Calculated properties

formula	space group	system	experiment	method	remark	result
Ru11Rh	Pmm2	-	-	rVV10	-	density of states within about 0.4 eV of the Fermi energy 0.936 states/eV per atom
InAuO	Cmme	at 15 GPa	-	PBEsol	-	density of states within about 0.4 eV of the Fermi energy 0.151 states/eV per atom
La2CoIn8	P4/mmm	-	-	PBEsol	-	density of states within about 0.4 eV of the Fermi energy 0.470 states/eV per atom
In3Na5O4	P2	-	-	PBE	-	density of states within about 0.4 eV of the Fermi energy 0.137 states/eV per atom
LiAlFe4Se8	F-43m	-	-	WC	-	density of states within about 0.4 eV of the Fermi energy 0.794 states/eV per atom; electron spin polarization in an energy window around E_F -66.94 %; largest local magnetic moment (spin contribution) 1.032 Bohr magnetons
iron palladium	R-3m	AFM, alternating (10-11) planes	FePd (CuAu (L1_0) type, ordered, P4/mmm): ordered moment 2.9 μB (for Fe, extrapolated to 0 K, neutron diffraction and magnetization)	r2SCAN	-	density of states within about 0.4 eV of the Fermi energy 0.934 states/eV per atom; largest local magnetic moment (spin contribution) 3.152 Bohr magnetons
Nb2Se3Te	P3m1	P3m1 order with 20% unlike pairs	-	PBE	-	density of states within about 0.4 eV of the Fermi energy 0.729 states/eV per atom
ordered Ta0.25Nb0.75Se2	Cmmm	-	-	r2SCAN	-	density of states within about 0.4 eV of the Fermi energy 0.585 states/eV per atom
Be2Mn	P63/mmc	biaxially strained by +1.6% in the (0001) plane, cell otherwise fixed	-	TPSS	-	density of states within about 0.4 eV of the Fermi energy 0.681 states/eV per atom
MoV3O8	C2/m	biaxially strained by -0.75% in the (001) plane	-	r2SCAN	-	density of states within about 0.4 eV of the Fermi energy 0.402 states/eV per atom; electron spin polarization in an energy window around E_F 93.31 %; largest local magnetic moment (spin contribution) 1.194 Bohr magnetons; E_strain 1.105 meV atom⁻¹; average in-plane stress (tensile positive) -2.225 GPa
TaV2ReS8	P2/m	using the TaW2ReS8 cell parameters	-	rev-vdW-DF2	-	density of states within about 0.4 eV of the Fermi energy 0.579 states/eV per atom
ZrNbSn2S4Se4	P3m1	-	-	LAK	-	density of states within about 0.4 eV of the Fermi energy 0.236 states/eV per atom
Ta4Co7Cu	C2/m	-	-	PBE	-	density of states within about 0.4 eV of the Fermi energy 1.347 states/eV per atom
ordered Ta0.5Nb0.5MoS4	Imm2	biaxially strained by +2% in the (010) plane, cell otherwise fixed	-	PBE+D3(BJ)	doubtful	density of states within about 0.4 eV of the Fermi energy 0.349 states/eV per atom
TiVCo2Si2	P21/m	+1% biaxial strain in the (001) plane	-	LDA	doubtful: the average over energy may be far from the value at the Fermi level itself, and can even change the other way	density of states within about 0.4 eV of the Fermi energy 0.753 states/eV per atom
TiWAlC	P-3m1	-	-	PBE	-	density of states within about 0.4 eV of the Fermi energy 0.367 states/eV per atom